First-principles data

FrLiCdTe2 (I-4m2, #119) / r2SCAN+rVV10 / per-atom electron population of the occupied Cd(4d) states: 10 / barycentre of the filled part of the Cd 4d band referenced to the valence band edge Ev: -8.15 eV / per-atom electron population of the occupied Te(5s) states: 1.8 / barycentre of the filled part of the Te 5s band referenced to the valence band edge Ev: -10.15 eV / per-atom electron population of the occupied Te(5p) states: 5.2 / barycentre of the filled part of the Te 5p band referenced to the valence band edge Ev: -1.37 eV
C18H8N4Se2Te2 (P-1, #2) / r2SCAN+rVV10 / per-atom electron population of the occupied C(2p) states: 2.7 / mean energy of the filled carbon 2p states measured from the Fermi level: -5.79 eV / per-atom electron population of the occupied H(1s) states: 0.6 / mean energy of the filled hydrogen 1s states measured from the Fermi level: -7.14 eV / per-atom electron population of the occupied N(2p) states: 3.5 / mean energy of the filled nitrogen 2p states measured from the Fermi level: -4.58 eV
Sc4GaSnN2 (P-6m2, #187) / r2SCAN / per-atom electron population of the occupied Sc(3d) states: 1.7 / mean energy of the filled scandium 3d states measured from the Fermi level: -2.52 eV / per-atom electron population of the occupied Ga(4s) states: 1.3 / mean energy of the filled gallium 4s states measured from the Fermi level: -5.61 eV / per-atom electron population of the occupied Ga(4p) states: 2.3 / mean energy of the filled gallium 4p states measured from the Fermi level: -1.81 eV
CaAu8Al2 (C2/m, #12) / r2SCAN / per-atom electron population of the occupied Au(5d) states: 9.7 / mean energy of the filled gold 5d states measured from the Fermi level: -4.85 eV / per-atom electron population of the occupied Al(3p) states: 2.5 / mean energy of the filled aluminum 3p states measured from the Fermi level: -4.36 eV